At the LC-ωPBE level, a Si dangling bond (backed by two Si and one Ge, a centre of the Pb family) near the interface of Si0.5Ge0.5(001)/SiO2 interface with Si0.5Ge0.5 pseudomorphically strained to Si (0.9 Å into the Si0.5Ge0.5 from interface 1, total charge 0, reaction: Si• + HCl → Si-Cl + H) (remark: one path at one site in one model; a route with other bond changes is lower; the released atom ends up bonded, not free; not checked against measurements) shows an energy of the transition state relative to the neutral dangling bond alone and HCl in the gas of 1.38 eV.